Calculated properties

Bi2Sb4Se6Te3 (C2/m), 2D slab, 2 layers / PBE+D3(BJ) / directionally averaged hole effective mass (harmonic mean) 0.341 m_0
wurtzite-derived Zn3WN4 / PBEsol+U / directionally averaged hole effective mass (harmonic mean) 1.377 m_0
orthorhombic GeS, 2D slab, 3 layers / rev-vdW-DF2 (remark: doubtful) / directionally averaged hole effective mass (harmonic mean) 1.931 m_0
Ge2NBr (Pmn2_1) / optB88-vdW / directionally averaged hole effective mass (harmonic mean) 0.466 m_0
ordered Li2Se0.75S0.25 (Pm-3m) / WC / directionally averaged hole effective mass (harmonic mean) 0.605 m_0 / G_Hill 26.46 GPa / modulus of elasticity (Hill average) 63.51 GPa / highest zone-center phonon frequency of the computed cell 508.0 cm-1 / mixing energy relative to Li2S and Li2Se in the Fm-3m structure 4.227 meV atom⁻¹ / Hill-averaged Poisson ratio 0.200
ordered Cs0.5Rb0.5GeCl3 (Pm) / GGA-PBEsol (remark: doubtful) / directionally averaged hole effective mass (harmonic mean) 2.127 m_0
ZnSiN2 (R-3m) / GGA-PBE / directionally averaged hole effective mass (harmonic mean) 0.676 m_0
CdAlCrS4 (Imma) / DFT-LDA (remark: doubtful) / directionally averaged hole effective mass (harmonic mean) 0.919 m_0